Q: What does PBEsol give for Ru2PtGa4 intermetallic (space group I4/mmm, #139)?
A: The density of states within about 0.4 eV of the Fermi energy is 0.416 states/eV per atom.

Task: estimate the r2SCAN result for Sc3PdCu2Zn3 intermetallic (space group P-62m, #189).
Answer: density of states within about 0.4 eV of the Fermi energy 0.688 states/eV per atom